{"compound": "monoclinic HfO2", "space_group": "P21/c", "system": "La on Hf's site next to Sc on Hf's site", "method": "HSE06", "total spin moment for q = -2 [Bohr magnetons]": 0}
{"compound": "alpha-quartz SiO2", "space_group": "P3221", "system": "Hf dopant on a Si site next to a C dopant on an O site", "method": "HSE06", "remark": "C_O–Hf_Si(+1) may not be converged; the host may rearrange around C_O–Hf_Si(+1)", "total spin moment for q = +1 [Bohr magnetons]": 1}
{"compound": "4H-SiC", "space_group": "P63mc", "system": "S on C's site next to interstitial C", "method": "HSE06", "remark": "S_C–C_i(+3) is lower with its parts further apart; the host may rearrange around S_C–C_i(+3)", "total spin moment for q = +3 [Bohr magnetons]": 1}
{"compound": "HfZrO4 (hafnium zirconium oxide)", "space_group": "Pc", "system": "F dopant on an O site next to an Al dopant on a Zr site, long-range-ordered alloy", "method": "HSE06", "total spin moment for q = +1 [Bohr magnetons]": 1, "total spin moment for q = 0 [Bohr magnetons]": 0, "total spin moment for q = -1 [Bohr magnetons]": 1, "total spin moment for q = -2 [Bohr magnetons]": 0}